DFT results

Formula & Case & Functional & Remark & Result \\
\hline
tetragonal (P42/nmc) HfO₂ doped with 50 at.% Zr (cation basis) & stress-free, one quasi-random Hf16Zr16O64 cell & r2SCAN+rVV10 & - & effective number of nearest neighbors of Zr 6.7; average bond length lav of Zr 2.153 Å; effective number of nearest neighbors of Hf 6.6; average bond length lav of Hf 2.142 Å; effective number of nearest neighbors of O 3.3; average bond length lav of O 2.147 Å \\
antipolar Pbca-HfO₂ with 25% of the host cations replaced by zirconium & stress-free, one quasi-random Hf24Zr8O64 cell & r2SCAN+rVV10 & - & effective number of nearest neighbors of Zr 6.8; average bond length lav of Zr 2.147 Å; effective number of nearest neighbors of Hf 6.9; average bond length lav of Hf 2.135 Å; effective number of nearest neighbors of O 3.5; average bond length lav of O 2.136 Å \\
tetragonal (P42/nmc) ZrO2 & clamped to the polar phase's (111) plane at +2% biaxial strain, in its own lowest orientation & r2SCAN+rVV10 & - & effective number of nearest neighbors of Zr 6.3; average bond length lav of Zr 2.149 Å; effective number of nearest neighbors of O 3.2; average bond length lav of O 2.149 Å \\
monoclinic (P21/c) ZrO2 with N on 1.56% of the anion sites and F on 1.56% of the anion sites & stress-free, Zr32O62NF cell & r2SCAN+rVV10 & - & effective number of nearest neighbors of Zr 6.7; average bond length lav of Zr 2.143 Å; effective number of nearest neighbors of O 3.4; average bond length lav of O 2.143 Å; effective number of nearest neighbors of N 3.9; average bond length lav of N 2.128 Å \\
monoclinic P21/c HfO₂ with Zr replacing 50% of the cations, the Zr filling neighbouring cation planes one after another, normal to the polar phase's c axis & stress-free, Hf16Zr16O64 cell & r2SCAN+rVV10 & - & effective number of nearest neighbors of Zr 6.7; average bond length lav of Zr 2.140 Å; effective number of nearest neighbors of Hf 6.7; average bond length lav of Hf 2.128 Å; effective number of nearest neighbors of O 3.4; average bond length lav of O 2.135 Å \\
Zr-doped rutile TiO₂ (1 Zr replacing Ti in 8 formula units) & (110) film clamped to the lattice of MoO2, space group Cm & r2SCAN+rVV10 & not checked against measurements; for one orientation of the dopants & effective number of neighbours coordinating zirconium 5.8; largest Zr displacement magnitude u_max from ideal positions 0.11 Å; largest O displacement magnitude u_max from ideal positions 0.14 Å \\
Zr-doped monoclinic HfO₂ (P21/c, 75% of cation sites) with the dopants successively filling adjacent cation planes perpendicular to the a axis of the polar phase & stress-free, Zr24Hf8O64 cell & r2SCAN+rVV10 & - & effective number of nearest neighbors of Zr 6.7; average bond length lav of Zr 2.141 Å; effective number of nearest neighbors of Hf 6.7; average bond length lav of Hf 2.130 Å; effective number of nearest neighbors of O 3.4; average bond length lav of O 2.139 Å \\
SrTiO₃ (perovskite, 4 f.u. cell, 1 Zr in place of Ti) & (001) film at -3% biaxial strain, space group P4 & r2SCAN+rVV10 & not checked against measurements; for one orientation of the dopants & effective number of neighbours coordinating zirconium 5.9; largest Zr displacement magnitude u_max from ideal positions 0.04 Å; mean distance between titanium and its coordinating neighbours 1.926 Å; length of the shortest bond to any titanium atom 1.842 Å; effective number of neighbours coordinating titanium 5.6; largest Ti displacement magnitude u_max from ideal positions 0.18 Å \\
monoclinic (P21/c) ZrO2 with N on 3.12% of the anion sites and compensating vacancies on 1.56% of the O sites & stress-free, Zr32O61N2 cell & r2SCAN+rVV10 & - & effective number of nearest neighbors of Zr 6.6; average bond length lav of Zr 2.142 Å; effective number of nearest neighbors of N 3.8; average bond length lav of N 2.141 Å; effective number of nearest neighbors of O 3.4; average bond length lav of O 2.143 Å \\
Zr-substituted anatase TiO₂ (1 Zr on Ti sites per 8 formula units) & (001) film at 0% biaxial strain, space group P-42m & r2SCAN+rVV10 & not checked against measurements & effective number of neighbours coordinating zirconium 5.9; largest Zr displacement magnitude u_max from ideal positions 0.00 Å; largest O displacement magnitude u_max from ideal positions 0.12 Å \\
o-ZrO₂ (Pca2₁, polar) with 1.56% of O sites vacant and uncompensated & (111) film at -2% biaxial strain, Zr32O63 cell & r2SCAN+rVV10 & - & effective number of nearest neighbors of Zr 6.7; average bond length lav of Zr 2.131 Å; effective number of nearest neighbors of O 3.4; average bond length lav of O 2.130 Å \\
Sr₂TiO₄:Zr (Ruddlesden-Popper structure, 2 Zr in place of Ti per 4 f.u.) & lowest arrangement found, stress-free, space group P21/c & r2SCAN+rVV10 & not checked against measurements & effective number of neighbours coordinating zirconium 6; largest Zr displacement magnitude u_max from ideal positions 0.00 Å; mean distance between titanium and its coordinating neighbours 1.959 Å; length of the shortest bond to any titanium atom 1.939 Å; effective number of neighbours coordinating titanium 6; largest Ti displacement magnitude u_max from ideal positions 0.00 Å \\